Calculated properties

We ran r2SCAN on a slab model of the (101) surface of V2Fe3Al (~11 Å thick ({310} of the parent cubic lattice), outermost Fe replaced by Ni) (remark: doubtful) and found that its work function Φ is 4.19 eV.

When a slab model of the (001) surface of TiPt4 (ca. 14 Å thick, in the ordered crystal's own setting, outermost Pt sites occupied by Ni) is calculated with PBEsol, the work function Φ is 4.42 eV.

We ran PBEsol on a (10-10)-oriented hexagonal Ti3Ru2Sn3 surface in P-62m (d_slab = 18.8 Å) and found that its work function Φ is 4.23 eV.

We ran HSE06 on the (010) surface of NbCo in Pnma (5.9 Å film) and found that its work function Φ is 4.56 eV.

When a (001)-oriented tetragonal Pd4Ag3 surface in I4/mmm (d_slab = 14.0 Å) is calculated with rev-vdW-DF2, the work function Φ is 4.67 eV.

When a (010)-oriented orthorhombic HfMoN2 surface in Pnma (d_slab = 6.0 Å) is calculated with r2SCAN, the work function Φ is 3.88 eV.

We ran TPSS on a sheet of PoSbBr in P3m1 (3 layers) (remark: doubtful) and found that its work function Φ is 6.34 eV.

When the (11-20) surface of LaIrAl2 in R3m (8.7 Å film) is calculated with vdW-DF, the work function Φ is 3.35 eV.